At the r2SCAN ΔSCF on r2SCAN+rVV10 geometries level, a surface Ru atom (bonded to 9 Ru, and to O of the adsorbate; level with the adsorbate-free surface's top heavy atom; one of 2 alike) beside intact adsorbed Si(nPr)(OMe)3 on bare (0001)-oriented ruthenium surface (surface coverage 0.63 nm⁻²) (remark: its lab check passed, but had no case like this) shows an E_B(Ru 3d5/2) (E_F = 0, calibrated to one experimental line) of 279.78 eV, a ruthenium 3d5/2 core-electron binding energy shift (ΔCEBE) from the same level in the substrate of -0.21 eV, an initial-state contribution to the Ru 3d5/2 core-level shift relative to the substrate peak of -0.15 eV and a final-state component of the Ru 3d5/2 CLS (referenced to the substrate line) of -0.06 eV.

At the PBEsol ΔSCF on r2SCAN+rVV10 geometries level, an N atom (in C2H6N; bonded to 2 C, and to Si of the surface) of reacted HfCp(NMe2)3 (split into C9H17FHfN2 (with F from the slab, with no bond to the surface) and C2H6N (on Si)) on F-terminated Si(100)-(2×1) (one F per dimer atom) (surface coverage 0.85 nm⁻²) (remark: its lab check passed, but had no case like this; other products may be lower) shows an E_B(N 1s) (adsorbate-free surface E_vac = 0, calibrated to one experimental line) of 404.09 eV.

According to ωB97X-D3(BJ), the product complex for the gas-phase ligand-exchange reaction InF3 + BBr3 → InBrF2 + BBr2F (S = 0) has a S_rel (298 K, 1 bar, separated reactants as zero) of -167.8 J/(mol K), a d(F–B) of the additional bond between the reactants of 1.49 Å, a F-B Mayer bond order (extra bond between the reactants) of 0.81 and a net charge of the first reactant fragment from Hirshfeld population analysis of 0.20 e.

At the DD-PBE0 on HSE06 geometries level, Cl on O's site next to Ga on Al's site in α-Al2O3 (R-3c) (charge 0, spin 1/2, about C1 symmetry, nucleus: O with 3 Al at 1.81 to 1.91 Å, 2.47 Å from the atom with the most spin) (remark: this charge is never the stable one; the sign means little, as η is near 1) shows a nuclear quadrupole coupling constant of ¹⁷O of 2.76 MHz.

According to ωB97M-V with measured sublimation enthalpies and rev-vdW-DF2's formation energy of the solid, the reaction Co(CO)4(g) + 6 SiH2Cl2(g) → CoSi2(s) + 4 SiHCl3(g) + 4 CO(g) + 4 H2(g) (remark: this method missed its lab check) has an enthalpy of reaction at 298 K of -1.85 eV.

At the RPBE + harmonic transition-state theory on rescaled r2SCAN geometries and vibrations level, Ar_i diffusion in RuO2 (ruthenia) (P4_2/mnm, #136) (parallel to [001], where diffusion is fastest) (remark: not checked against measurements; run without spin, though r2SCAN would give the crystal moments; the small cell strains the interstitial, raising its energy; most of the impurity would be trapped at vacancies, so a measured diffusivity would be lower; reaching this path from the most stable site may cost more) shows a base-10 logarithm of the diffusivity D (m²/s) at 100 °C of -22.5, a base-10 logarithm of the diffusivity D (m²/s) at 400 °C of -15.9, a base-10 logarithm of the diffusivity D (m²/s) at 800 °C of -12.9, an activation energy for diffusion from the Arrhenius slope at 400 °C of 1.09 eV and a log10 D_0 (D_0 in m²/s, T = 400 °C) of -7.7.

At the HSE06//r2SCAN+rVV10 level, Ag single adatom on wurtzite-structure ZnO (10-10), no adsorbates (remark: the same calculation in r2SCAN+rVV10 missed its lab check on barriers) shows a lowest-barrier direction's hop activation energy of 0.128 eV and a hopping diffusion barrier along the second easiest direction of 0.399 eV.

According to DFT (r2SCAN), a Ga atom (bonded to 5 O; to 4 O without the defect; 2.28 Å from the defect) at interstitial H (charge +1; as a hydroxyl; nearest metals Ga at 2.3 Å, In at 2.5 Å, In at 2.5 Å, Ga at 2.6 Å and Ga at 2.8 Å) in amorphous In-Ga-Zn oxide (In:Ga:Zn = 1:4:1) (remark: not checked against measurements; a learned potential made the glass; without the cell's charged background, about 0.2 eV higher per unit of positive charge; with the core hole its sign may differ) has an initial-state Ga 1s core-level shift (CLS) from the mean Ga binding energy in the defect-free film of 0.23 eV and an initial-state contribution to the Ga 1s binding energy shift, referenced to the same atom with no defect present of 0.38 eV.